Simulation summary

r²SCAN+rVV10 gives methanol on clean Ti(0001) (molecular adsorbate, areal density 0.84 nm⁻²) (remark: the slab's magnetism is unchecked; the slab's magnetism is probably much exaggerated; at best metastable, as a reacted form is lower in r2SCAN+rVV10) a work function change upon adsorption of -0.74 eV and an absolute Hirshfeld spin moment of the adsorbate of 0.27 Bohr magnetons.